formula, symmetry, system, method, calculated E_g [eV]
Sc2NiRuGa2, Pmma, 2 + 2 superlattice, r2SCAN+rVV10, 0.0